First-principles data

| compound | space group | theory | result |
|---|---|---|---|
| Ni3Rh2Se8 | C2/m, monoclinic | HSE06 | largest unsigned sphere-projected magnetic moment among nickel sites 1.19 μ_B |
| gallium bismuthide (GaBi) | P-1, triclinic | r2SCAN+rVV10 | shortest Ga–Bi distance 2.87 angstrom |
| NaSrFe2Cl8 | C2/m, monoclinic | r2SCAN+U+rVV10 | shortest Fe–Cl distance 2.20 angstrom; shortest Na–Cl distance 2.72 angstrom; shortest Sr–Cl distance 2.90 angstrom |
| K3BiS3 | P2_13, cubic | HSE06 | calculated minimum direct energy gap 3.42 eV; calculated band gap including spin-orbit coupling 3.02 eV; calculated E_g^dir (with SOC) 3.02 eV |
| Ca3Zn2Al4 | C2/m, monoclinic | r2SCAN | occupation n_3d per Zn atom 10; zinc 3d band centre (filled states only, Fermi level at zero) -7.45 eV; occupation n_3p per Al atom 3.0; aluminum 3p band centre (filled states only, Fermi level at zero) -2.18 eV |
| YRuSb | Pnma, orthorhombic | r2SCAN | volume-normalised absorption cross-section of a small spherical particle in water over 400–700 nm 14 μm²/μm³; volume-normalised absorption cross-section of a small spherical particle in water over 700–1350 nm 5.5 μm²/μm³ |
| Na2Au2ThTe4 | C2/m, monoclinic | r2SCAN+rVV10 shifted to the HSE06 gap | calculated energy difference ΔE (absorption onset minus band gap) 0.54 eV; direct-transition absorption onset at α = 10 × 10⁴ cm⁻¹ 1.93 eV; coefficient of direct absorption for 589 nm light 11 per μm; theoretical maximum power conversion efficiency of a 0.5 μm thick solar cell from direct absorption 11.0 % |
| LaMg2AuGa | I4mm, tetragonal | r2SCAN | single-crystal elastic constant C11 84.3 GPa; single-crystal elastic constant C12 55.6 GPa; single-crystal elastic constant C13 53.5 GPa; single-crystal elastic constant C33 91.2 GPa; single-crystal elastic constant C44 30.8 GPa; single-crystal elastic constant C66 30.0 GPa |
| Zr10Ge7 | P-31m, trigonal | r2SCAN | spectral reflectance R(λ) at 450 nm 45 %; spectral reflectance R(λ) at 550 nm 46 %; spectral reflectance R(λ) at 633 nm 47 %; spectral reflectance R(λ) at 650 nm 48 % |
| CoGaSn | C2/m, monoclinic | r2SCAN | logarithmic volume derivative of the magnetic moment 2.80; hydrostatic bulk modulus 97.5 GPa |
| PbCdGe2Cl8 | P-1, triclinic | r2SCAN+rVV10 | principal component of the electric field gradient at the lead site -12.0 ×10²¹ V/m²; η_Q(Pb) 0.47; principal component of the electric field gradient at the cadmium site -6.98 ×10²¹ V/m²; η_Q(Cd) 0.19; principal component of the electric field gradient at the germanium site -7.52 ×10²¹ V/m²; η_Q(Ge) 0.88 |
| Ag5ZnAl6 | C2/m | r2SCAN | shear modulus of elasticity 28.3 GPa; Young's modulus (Y) 77.4 GPa; ν 0.37; ρ_calc 6.52 g/cm3; hydrostatic bulk modulus 98.1 GPa; A^U 2.7 |